DFT results

Within HSE06-D3(BJ)//r2SCAN+rVV10, the reaction O-H* + O-Ta(NMe2)4* → (O)2Ta(NMe2)3* + HNMe2 (later ligand exchange; following O-H* + Ta(NMe2)5 → O-Ta(NMe2)4* + HNMe2; the grafted Ta is bonded to two O of the surface) on hydroxylated m-ZrO2(001) slab carrying 7.5 bridging OH groups per square nanometre (simulation box cross-sectional area: 1.07 nm2) is found to have a calculated thin-slab band gap including surface states before the reaction of 3.59 eV, a vacuum-referenced highest occupied level of the unreacted slab of -5.26 eV, an energy of the slab's lowest unoccupied state relative to the vacuum level before reaction of -1.68 eV and a calculated band gap E_g of the thin slab with surface states at the transition-state geometry of 3.57 eV.
The reaction O-H* + ScCp3 → O-Sc(C5H5)2* + CpH (first ligand exchange) on α-cristobalite SiO2(101) with a single-silanol surface concentration of 4.9 × 10¹⁴ cm⁻² (simulation box cross-sectional area: 1.63 nm2) was studied in HSE06-D3(BJ)//r2SCAN+rVV10, where its calculated thin-slab band gap including surface states before the reaction equals 7.75 eV, its vacuum-referenced highest occupied level of the unreacted slab equals -9.20 eV, its energy of the slab's lowest unoccupied state relative to the vacuum level before reaction equals -1.44 eV, its calculated thin-slab E_g including surface states after reaction and desorption of any gaseous byproduct equals 4.27 eV, its E_HOMO (slab, vs. vacuum, after reaction, any gas product removed) equals -6.05 eV and its slab LUMO energy relative to vacuum after the reaction step (any gaseous product removed) equals -1.78 eV.
Within HSE06-D3(BJ)//r2SCAN+rVV10, the etch step (*Si)3Si(OH) + HBr(g) → (*Si)2SiBr(OH) + *SiH (HBr breaking the Si-Si back bond) on slab of Si(111) in which every first-layer atom is bonded to one OH (simulation box with 1.15 nm² in-plane area) (remark: its k-points omit Γ, so the gap may be too wide) is found to have a calculated band gap of the thin slab before the reaction step, including surface states of 1.74 eV, a vacuum-aligned HOMO level of the starting slab of -4.91 eV, a slab LUMO energy vs. vacuum before the reaction step of -3.17 eV, a calculated E_g (thin slab with surface states, after the step, any gaseous product desorbed) of 1.81 eV, a vacuum-aligned highest occupied level of the product slab, free of gaseous products of -5.30 eV and a lowest unoccupied energy level of the slab relative to vacuum after the reaction step and removal of any gaseous product of -3.48 eV.
The etch step (*N)2(*NH)SiCl + HCl(g) → (*N)(*NH)SiCl2 + *NH (HCl breaking the Si-N back bond (to *N)) on Cl/NH-terminated β-Si3N4(0001) (6.0 Cl/nm², 6.0 NH/nm²) (simulation box with 1.50 nm² in-plane area) was studied in HSE06-D3(BJ)//r2SCAN+rVV10 (remark: one edge is a state of the slab's back; the saddle covers only a later part of the step; the saddle may be that of another motion), where its calculated energy gap E_g of the thin slab with its surface states at the transition state equals 4.97 eV.
Within HSE06-D3(BJ)//r2SCAN+rVV10, the etch step *InBr2 + HBr(g) → *InBr2-Br + H (on 1 Br) (HBr splitting its H-Br bond; once the site has reacted with 2 HBr) on bare InAs(110) (1.57 nm² cell) (remark: its k-points omit Γ, so the gap may be too wide; the reference surface relaxed to a lower form; the site starts with other ligands than the equation's) is found to have a calculated band gap of the thin slab before the reaction step, including surface states of 2.04 eV, a vacuum-aligned HOMO level of the starting slab of -6.08 eV and a slab LUMO energy vs. vacuum before the reaction step of -4.04 eV.